{"compound": "Ag2 Ge1 Ni1 S4", "space_group": "P1, no. 1", "method": "r²SCAN", "bulk/shear modulus ratio": 3.75, "P-wave velocity V_P [km s⁻¹]": 4.30, "S-wave velocity V_S [km s⁻¹]": 1.91, "Debye-averaged speed of sound [km s⁻¹]": 2.15, "Debye temperature (Θ_D) [K]": 233, "minimal lattice thermal conductivity (k_min) [W m-1 K-1]": 0.60}